First-principles data

polar orthorhombic (Pca21) Hf0.5Zr0.5O2 with Al on 6.25% of the cation sites, Ga on 6.25% of the cation sites and compensating vacancies on 3.12% of the O sites, stress-free, one quasi-random Hf14Zr14Al2Ga2O62 cell, uniform polarization reversal with oxygen crossing the cation planes, through Pbcm
functional: r²SCAN+rVV10
remark: not checked against measurements; the polar phase is strongly distorted; includes an atom's hop to another site
switching barrier E_b: 140.2 meV per formula unit
energy difference between the reversed and initial states at fixed dopant positions: 18.9 meV per formula unit
P_s along c (ΔP/2): 77.5 μC/cm2

hydroxylated monoclinic-phase ZrO2 (-111), bridging OH site density 4.5 per nm², reaction OH* + CF3COOH → O2CCF3* + H2O (surface group's replacement), 1.33 nm² simulation cell
functional: r²SCAN+rVV10
remark: not checked against measurements; a more strongly bound state lies off this path
reactant adsorption energy (negative if bound): -1.32 eV

gas-phase dissociative ionization e⁻ + SnMe3(OH) → SnMe3 + OH⁺ + 2 e⁻
functional: B2GP-PLYP-D3(BJ)//ωB97X-D3(BJ)
remark: not checked against measurements
0 K thermochemical limit for the reaction: 17.00 eV

NH2/NH-terminated amorphous Si3N4 (4.3 NH2/nm², 4.3 NH/nm²), (cyclopentadienyl)tris(dimethylamido)hafnium adsorbed on a full inhibitor layer of benzenethiol (bound by PhSH + NH2* → C6H5S* + NH3; 3.4 per nm²), less one molecule per cell,, 1.16 nm² periodic slab model
functional: r²SCAN+rVV10
remark: one patch of a glass that a learned potential made; the slab has a lower form
minimum interatomic distance between C of the adsorbed molecule and H of the substrate surface: 2.54 angstrom
Hf height of the precursor above the pristine layer's top heavy atom: 2.4 angstrom
sum of the Bader net atomic charges over the adsorbed molecule: 0.01 e

Mo((CH3)3CN)2Cl2 adsorbed on Mo(110)
functional: rev-vdW-DF2
remark: this method missed its lab check on binding energies; some starts fell apart, so it may be short-lived
harmonic ΔG_ads at 200 °C, 10 Pa: -4.00 eV
harmonic ΔG_ads at 300 °C, 10 Pa: -3.67 eV
harmonic ΔG_ads at 400 °C, 10 Pa: -3.34 eV

α-cristobalite SiO2(101) surface with 4.9 single silanol groups/nm², reaction O-H* + TiF4 → O-TiF3* + HF (first ligand exchange), computational cell spanning 1.63 nm^2
functional: r²SCAN+rVV10
position of the slab's highest filled level on the vacuum scale following the reaction and release of any volatile product: -8.41 eV
E_LUMO of the reacted slab vs. vacuum (any gas-phase product removed): -3.96 eV
difference in surface-normal dipole per cell, reacted surface without any gaseous product minus the step's starting surface (positive towards the vacuum): -0.20 e Å

SiCH3(ads) → CH3(ads) + Si(ads) on Si-terminated TaSi2(10-12)
functional: harmonic transition-state theory on optB88-vdW//rev-vdW-DF2
remark: the same calculation in rev-vdW-DF2 missed its lab check on barriers
log₁₀ of the forward rate constant k_f (s⁻¹) at 200 °C: -4.1
log₁₀ of the forward rate constant k_f (s⁻¹) at 300 °C: -1.2
log₁₀ of the forward rate constant k_f (s⁻¹) at 400 °C: 0.8
log10 of the site-normalized backward rate constant in s⁻¹ at unit coverages, 300 °C: 1.3

aluminum-doped tetragonal Hf0.5Zr0.5O2 (space group P42/nmc) with Al on 18.8% of its cation sites and compensating vacancies on 4.69% of its O sites, unstressed, disorder represented by a single Hf13Zr13Al6O61 quasirandom cell
functional: r²SCAN+rVV10
remark: the tetragonal cell is distorted, and is tetragonal only on average
volume per cation site: 32.35 Å3

glassy Ga2O3, Ga atom (neighbours O at 1.89, 1.94, 1.99 and 2.04 Å; nearest metal Ga at 2.94 Å; 2.64 Å from the defect) with the most spin in its sphere at an O vacancy holding one H (charge 0; as H on metal; the missing O was bonded to 3 Ga; nearest metals Ga at 1.8 Å, Ga at 2.0 Å, Ga at 2.6 Å, Ga at 2.7 Å and Ga at 3.0 Å)
functional: HSE06 on r²SCAN geometries
remark: not checked against measurements; a learned potential made the glass; it may ionize in a larger cell; this method's Ga and In couplings were 30 to 70% too small in two measured radicals; the isotropic part lacks core polarization; this form is never the stable one in HSE06
⁶⁹Ga isotropic hyperfine coupling constant: 2914 MHz
smallest-magnitude principal value of the ⁶⁹Ga hyperfine tensor: 2864 MHz
intermediate-magnitude ⁶⁹Ga A-tensor principal component: 2868 MHz
principal ⁶⁹Ga HFCC (largest in magnitude): 3010 MHz

gas-phase reaction Te(iPr)Cl → TeCl + iPr
functional: a collision-limit estimate on PBE0-D3(BJ)
remark: not checked against measurements; spin-orbit coupling is treated only roughly
log₁₀ of the upper-bound high-pressure-limit rate coefficient in s⁻¹ at 200 °C: -3.4
log₁₀ of the upper-bound high-pressure-limit rate coefficient in s⁻¹ at 300 °C: 0.4
log₁₀ of the upper-bound high-pressure-limit rate coefficient in s⁻¹ at 400 °C: 3.1

bare Ru(0001) surface, reaction Ru(cymene)(chd) → C16H21Ru* + H* (by C-H scission; Ru(cymene)(chd) = (1,3-cyclohexadiene)(p-cymene)ruthenium) at a full inhibitor layer of acetylacetone (enol) (bound by Hacac → C5H7O2* + ½ H2; 2.5 per nm²), less one molecule per cell,, 1.57 nm² surface unit cell, gas-phase pressure of 10 Pa
functional: transition-state theory on rev-vdW-DF2//r²SCAN+rVV10
remark: not checked against measurements; the top may be a constrained point on the way into the layer; with estimated vibrations
activation energy for reaction out of the adsorbed state from the Arrhenius equation at 250 °C: 0.70 eV
log10(k/s⁻¹) from the adsorbed state at 250 °C: 5.6
log10 of the reactive uptake coefficient at 250 °C: -6.0

Si(110), H-capped at every top Si atom, with F in place of 2.4 H per nm², removal of one surface atom as SiF(g), in-plane supercell area: 1.25 nm2
functional: rev-vdW-DF2//r²SCAN+rVV10
remark: not checked against measurements; an upper bound
E_removal (easiest site found, any ligands from the surface): 5.12 eV